Simulation summary

compound	space group	system	functional	remark	result
Ti3IrRhIn3	P3	-	r²SCAN	-	a 7.314 Å; lattice constant c 3.044 Å
(110) S₄SnV surface	No. 74	9.8 Å thin film	GGA-PBEsol	doubtful	magnetic moment per atom 0.12 Bohr magnetons per atom
MgYCo3Cu	R3m	-	DFT-LDA	doubtful: it includes the strain energy of another functional's geometry	E_f -0.13 eV/atom
MgPt7	Fm-3m	Pd substituting for Pt (next to 12 Pt), 1 in 28	DFT-LDA	doubtful: it includes the strain energy of another functional's geometry	energy of substitution 0.05 eV
2H-NbS2	P63/mmc	-	HSE06+D3(BJ)	-	density of electronic states g(E) within roughly 0.4 eV on either side of the Fermi level 0.593 states/eV per atom
Ni₅Ru	No. 59	-	GGA-PBEsol	-	magnetic moment per atom 0.43 Bohr magnetons per atom
CdCu₂S₂Se₂Si	No. 42	-	GGA-PBEsol	-	E_f -0.45 eV/atom
(11-20) Cd₂MgSe₄Zn surface	No. 156	10.5 Å thin film	r²SCAN	-	VBM depth below vacuum 6.11 eV
(11-20) Br₆Hg₂KNa surface	No. 148	3.6 Å thin film	EV93	-	VBM depth below vacuum 6.12 eV
BMg₃N₃	No. 123	platinum-on-boron substitution, 1/8 substitution	SCAN0	doubtful: the moment doesn't fit the electron count, so bands are partly filled on this k-mesh	total magnetization of the cell 1.5 Bohr magnetons; maximum atom-resolved spin moment 0.724 Bohr magnetons
AsGa₆P₄Sb	No. 21	neutral antisite arsenic on the gallium sublattice (next to 4 P), 48-atom supercell, referenced to the pure elements	PET-OMAD-S (machine-learned potential)	-	E_form 2.02 eV
Ga₃MgPt₃	No. 148	-	PET-OMAD-S (machine-learned potential)	-	wavenumber of the lowest-lying optical phonon at the Brillouin zone centre (negative if imaginary) 56.97 1/cm